Compound, System, Functional, Remark, Gas-phase electronic part of the Gibbs energy barrier at 25 °C [kJ/mol], Continuum solvation part of the Gibbs energy barrier at 25 °C [kJ/mol], Zero-point part of the Gibbs energy barrier at 25 °C [kJ/mol], Thermal enthalpy part of the Gibbs energy barrier at 25 °C [kJ/mol], Entropic (-TΔS) part of the Gibbs energy barrier at 25 °C [kJ/mol]
wet-etch step in which aqueous HCl breaks the Ge-O bond of Ge(GeH₃)₃-OH (a cluster representing germanium), "direct reaction with 1 M pre-associated etchant without forming an adduct, 3 extra explicit solvent waters", ωB97M-V/SMD//B3LYP-D4, this method missed its lab check, 62.8, -28.2, -7.3, -7.6, 16.6
aqueous-phase reaction of F⁻ with Si(GeH₃)(OH)₂-H (SiGe cluster model) that breaks the Si-H bond, "associative pathway, 3 additional explicit waters, etchant concentration 1 mol/L", ωB97M-V/SMD//B3LYP-D4, this method missed its lab check, -57.1, 72.1, -3.4, -3.6, 61.1
"Si(SiH₃)(OH)₂-H + CH3COOOH reaction (Si-H oxidation in water, cluster model of Si)", "1 M etchant, +3 explicit H2O, multi-step oxidation", ωB97M-V/SMD//B3LYP-D4, this method missed its lab check, 44.1, -2.9, 5.3, -2.7, 59.3
reaction of the silicon oxynitride model cluster Si(OSiH₃)₂(NH₂)-OSiH₃ with aqueous OH⁻ to break the Si–O bond, "associative pathway, 3 additional explicit waters, etchant concentration 1 mol/L", ωB97M-V/SMD//B3LYP-D4, this method missed its lab check, -98.0, 61.5, 18.0, -5.9, 69.2